DFT results

With r2SCAN+rVV10, we obtain for BaSc₁₅Te₁₆ (barium scandium telluride) (P-3m1) a formation energy per atom of -1.34 eV per atom.
With r²SCAN, we obtain for Sc5Zr7Ni8Cu4Sn12 (Cm) a formation energy per atom of -0.69 eV per atom.
With r²SCAN, we obtain for Nb7C6 (R-3m) a formation energy per atom of -0.64 eV per atom.
Calculations on Li₄Cu₂SbP (Pmn2₁) with r²SCAN yield a formation energy per atom of -0.43 eV per atom.